Simulation summary

Calculations on a free-standing (110) film of 8 cation layers cut from monoclinic (P21/c) Hf0.5Zr0.5O2 (Hf and Zr in alternate planes, with 1 × (3 O replaced by 2 N) on each face per 38 Å² cell) with one-shot HSE06 on r²SCAN+rVV10 orbitals and geometries (remark: not checked against measurements) yield a surface energy (mean of both faces, relative to the crystal and free NH3 and H2O at 0 K) of 3.32 J/m², an energy relative to the bulk monoclinic (P21/c) phase and free NH3 and H2O at 0 K of 990.7 meV per cation, an energy of the crystal that it was cut from relative to the bulk monoclinic (P21/c) phase of 0.1 meV per cation, an energy change from the bare film (per 3 O replaced by 2 N, taking up NH3 and giving off H2O, negative if favorable) of 4.484 eV and a change in ionisation energy from the bare film (from the bulk band edge, mean of both faces) of -0.16 eV.

Calculations on a free-standing (010) film of 6 cation layers cut from polar orthorhombic (Pca21) ZrO2 (polar axis c, at -1.5% biaxial strain, bare) with PBEsol on r²SCAN+rVV10 geometries (remark: not checked against measurements; it may have no barrier to the lower form; only metastable) yield a surface energy (mean of both faces, relative to the equally strained crystal) of 1.78 J/m², an energy relative to the bulk monoclinic (P21/c) phase without strain of 546.8 meV per cation and a magnitude of the difference between its faces' vacuum levels of 0.00 eV.

With PBEsol on r²SCAN+rVV10 geometries, we obtain for a freestanding (100)-oriented tetragonal HfO₂ (P42/nmc) thin film with a thickness of 8 cation layers (uncapped and unpassivated, modeled in a 2×1 cell, hkl referred to a 3.6 × 3.6 × 5.2 Å unit cell) (remark: not checked against measurements; it may have no barrier to the lower form; only metastable) a surface energy (mean of both faces) of 1.70 J/m², an energy relative to the bulk monoclinic (P21/c) phase of 621.9 meV per cation and a magnitude of the difference between its faces' vacuum levels of 1.52 eV.